{"formula": "TiSi2O6", "sg": "C222", "case": "at 2 GPa", "xc": "LDA", "remark": "doubtful", "electron effective mass [m_0]": 2.62}